DFT results

Formula & Space group & System & Functional & Remark & Result \\
\hline
a-Ga-Zn-O (cation ratio Ga:Zn = 1:1) & - & O atom (bonded to 2 Ga and 1 Zn; to 2 Ga and 2 Zn without the defect; 2.78 Å from the defect) at an O vacancy (charge 0; the missing O was bonded to 1 Ga and 2 Zn; nearest metals Zn at 1.4 Å, Ga at 1.7 Å, Zn at 1.9 Å, Ga at 3.1 Å and Ga at 3.4 Å) & r²SCAN & such values missed their lab check; a learned potential made the glass & ¹⁷O NMR quadrupolar coupling parameter C_Q 4.01 MHz; η$_Q$ 0.37 \\
monolayer MoS2, with one top S in 16 missing & - & reaction H2 → H* + H* (dissociative adsorption), computational cell spanning 1.40 nm^2 & r2SCAN+rVV10 & a much lower form of the product may exist; a structure isn't fully relaxed; its k-points omit Γ, so the gap may be too wide & ε$_{HOMO}$ of the product slab relative to the vacuum level after removal of any volatile product -4.88 eV; position of the reacted slab's lowest empty electronic state relative to E$_{vac}$ after release of any product gas -4.26 eV \\
adsorbed AlH(CH$_3$)$_2$ splitting into adsorbed AlH(CH$_3$) and CH$_3$ on θ-CuAl$_2$(101) (Al/Cu-terminated) & - & - & rev-vdW-DF2 & this method missed its lab check; it probably has a faster way to split & activation energy from the adsorbed reactant 0.25 eV; transition-state energy referenced to the vapor-phase reactant -1.11 eV \\
NH$_3$-assisted hydrolysis of the Ge–Ge bond in the germanium cluster model GeH(GeH$_3$)(OH)-GeH$_3$ in aqueous solution & - & with 3 extra explicit water molecules and 1 M etchant, via an associative route & LC-ωPBE-D3(BJ)/SMD//B3LYP-D4 & this method missed its lab check; ωB97M-V's barriers for Ge and SiGe are far above those from measured etch rates & activation free energy at 25 °C (largest rise from the reactants or any earlier minimum) 118.1 kJ mol⁻¹; log₁₀(k$_{TST}$/s⁻¹) per bond (25 °C, [etchant] = 1 M) -7.9 \\
near-interface W vacancy in the hBN/1L WSe$_2$ heterostructure & - & 3.2 Å into monolayer WSe$_2$ from interface 2, site bonded to 6 Se & TASK & one site in one model; includes a wider rearrangement of the stack; the carrier is trapped on other atoms nearby; not converged with the cell's size; the same calculation in HSE06 missed its lab check & thermodynamic charge transition level ε(0/-1) relative to the valence band maximum of monolayer WSe$_2$ 0.49 eV; thermodynamic charge transition level ε(-1/-2) relative to the valence band maximum of monolayer WSe$_2$ 1.14 eV \\
Ga$_2$O$_3$ in the amorphous state & - & O atom (bonded to 3 Ga; 3.35 Å from the defect) at interstitial H (charge +1; as a hydroxyl; nearest metals Ga at 2.4 Å, Ga at 2.5 Å, Ga at 2.5 Å, Ga at 2.6 Å and Ga at 3.0 Å) & r²SCAN & such values missed their lab check; a learned potential made the glass & ¹⁷O NMR quadrupolar coupling parameter C_Q 6.25 MHz; η$_Q$ 0.17 \\
4H-SiC & P63mc & Al on Si's site next to B on C's site, 4H polytype, charge -1, spin 1/2, on the hexagonal site of Si and the quasi-cubic site of C, about Cs symmetry, nucleus: Si with 3 C at 1.89 to 1.90 Å and 1 B at 1.91 Å, 1.91 Å from the atom with the most spin & PBEsol on HSE06 geometries & the isotropic part lacks core polarization & isotropic hyperfine constant a(²⁹Si) 16.0 MHz; axial component b of the ²⁹Si hyperfine tensor (A∥ = a + 2b) 0.46 MHz \\
O$_3$* → O$_2$* + O* on Ru(0001) precovered with 9.8 O/nm² & - & periodic surface cell of 1.02 square nanometres & RPBE//rev-vdW-DF2 & any barrier to entering the layer is left out; no saddle was found on the path & E$_{max}$(proposed path) − E(gas-phase reactant) -1.53 eV \\
initially bare Au(100), after adsorbing 5.9 H per nm² & - & removal of one surface atom as AuH(g), 1.34 nm² cell & rev-vdW-DF2//r2SCAN+rVV10 & not checked against measurements; an upper bound & E$_{rem}$, lowest value among the sites found, any ligands sourced from the surface 2.70 eV \\
(0001)-oriented α-Al$_2$O$_3$ with a hydroxylated surface, 15.3 bridge-bonded OH per nm² & - & reaction O-H* + WF6 → O-WF5* + HF (first ligand exchange), 1.37 nm² simulation cell & RPBE//r2SCAN+rVV10 & r2SCAN+rVV10 missed its lab check on barriers & E$_a$, largest rise from a local minimum to a saddle point 0.20 eV; reverse barrier (largest rise from a minimum to a saddle) 1.03 eV \\
monoclinic P21/c phase of Hf$_{0.5}$Zr$_{0.5}$O$_2$ with 6.25 cat.% La, a compensating O-vacancy site fraction of 1.56% and an uncompensated one of 3.12% & - & stress-free, Hf$_{15}$Zr$_{15}$La$_2$O$_{61}$ SQS supercell, one configuration & r2SCAN+rVV10 & not checked against measurements & energy relative to the polar orthorhombic Pca2_1 phase -6.9 meV per formula unit \\
zirconia (ZrO$_2$) & No. 29 & polar orthorhombic phase (b < c < a), tension in the [010] direction, other stresses zero & r²SCAN & - & lowest phonon frequency at 12.5% tensile strain (small-supercell wavevectors, translational modes excluded, negative if imaginary) 1.08 THz \\
homogeneous gas-phase protolytic reaction between PtF$_6$ and H$_2$O$_2$ producing Pt(OOH)F$_5$ and HF & - & - & ωB97M-V//ωB97X-D3(BJ) & - & κ$_{Eckart}$ (highest TS, 100 °C) 1; κ$_{Eckart}$ (highest TS, 200 °C) 1; κ$_{Eckart}$ (highest TS, 300 °C) 1; κ$_{Eckart}$ (highest TS, 400 °C) 1 \\
a-In-Ga-O (cation ratio In:Ga = 1:2) & - & Ga atom (bonded to 4 O at 1.85 to 1.88 Å) (the higher in coupling of 2 such), pristine, quenched model 3 & HSE06 on r2SCAN geometries & such values missed their lab check; a learned potential made the glass & nuclear quadrupole coupling constant C_Q of ⁷¹Ga 17.1 MHz \\
zircon-type hafnium silicate & - & Cd at the Hf position (CdHf) & r²SCAN & this charge state isn't settled & Bader charge of the Cd atom in charge state +1 1.47 e \\
boron nitride (BN) & No. 216 & interstitial H at the perfect screw dislocation, b = 1/2⟨110⟩, line direction ⟨110⟩, lowest-energy core structure found, one defect per 10.2 Å of line & r²SCAN & not checked against measurements & Fermi level above the bulk VBM at which the defect at the core changes between charge states +1 and 0 2.35 eV; Fermi level above the bulk VBM at which the defect at the core changes between charge states 0 and -1 2.83 eV; ε(+1/0) − E$_{VBM}$ in the bulk 3.25 eV; ε(0/-1) − E$_{VBM}$ in the bulk 3.45 eV \\